Computed values

At the vdW-DF2 level, OH on the (0001) surface of θ-TaN with a full NH layer in the positions of the next N (associative (non-dissociative) adsorption at 1.12 nm⁻²) (remark: an idealized termination; at best metastable, as a reacted form is lower in r2SCAN+rVV10; a bond of the surface opens) shows a shortest interfacial O-Ta bond, adsorbate O to substrate Ta of 2.00 Å.